Simulation summary

At the DFT (LDA) level, trigonal VMo3Se7Te in #156 (remark: doubtful: it includes the strain energy of another functional's geometry) shows a formation energy of -0.65 eV/atom. According to PET-OMat-S (machine-learned potential), tetragonal TaNi6Si in #123 has a formation energy of -0.38 eV/atom. At the MACE-MPA-0 (machine-learned potential) level, Pd2PtNi9 in P4/mmm shows a formation energy of 0.00 eV/atom. According to DFT (LDA), orthorhombic IrCu2Al4 in #65 has a formation energy of -0.50 eV/atom. According to DFT (LDA), tetragonal PdIn2 in #140 (remark: doubtful: it includes the strain energy of another functional's geometry) has a formation energy of -0.41 eV/atom. At the r²SCAN+D3(BJ) level, tetragonal Ba4PTe2Br in #139 (remark: doubtful: it includes the strain energy of another functional's geometry) shows a formation energy of -1.99 eV/atom. At the N12 level, NbRh in Pmma shows a formation energy of -0.41 eV/atom. According to rev-vdW-DF2, trigonal Zr2NbSe3Te3 in #156 has a formation energy of -0.94 eV/atom. According to DFT (LDA), TlInCdGeS4 in I222 (remark: doubtful: it includes the strain energy of another functional's geometry) has a formation energy of -0.44 eV/atom. According to DFT-r2SCAN, monoclinic FeCo4Si in #12 (remark: doubtful: it includes the strain energy of another functional's geometry) has a formation energy of -0.20 eV/atom. According to DFT (LDA), tetragonal AgInSnTe4 in #82 (remark: doubtful: it includes the strain energy of another functional's geometry) has a formation energy of -0.12 eV/atom. According to PET-OMat-S (machine-learned potential), tetragonal HfFeBC in #129 (remark: not the ground state) has a formation energy of -0.59 eV/atom.